{"compound": "Na2Ba2O3", "space_group": "P63/mmc", "method": "r2SCAN+rVV10", "volume [Å³/atom]": 17.8}
{"compound": "CrNiO2", "space_group": "No. 11", "method": "r2SCAN", "volume [Å³/atom]": 10.8}
{"compound": "MgCu3", "space_group": "P-4m2", "method": "r2SCAN", "volume [Å³/atom]": 13.5}
{"compound": "ordered In0.5Ga1.5O3", "space_group": "No. 8", "method": "r2SCAN+rVV10", "volume [Å³/atom]": 11.4}
{"compound": "Ti3Pd5In", "space_group": "P4/nmm", "method": "r2SCAN", "volume [Å³/atom]": 15.9}
{"compound": "Nb10S16F3", "space_group": "No. 156", "method": "r2SCAN+rVV10", "volume [Å³/atom]": 18.3}
{"compound": "GdDy3Ni4", "space_group": "Pm", "method": "r2SCAN", "volume [Å³/atom]": 19.7}
{"compound": "CdCs2Te2", "space_group": "No. 72", "method": "r2SCAN+rVV10", "volume [Å³/atom]": 44.9}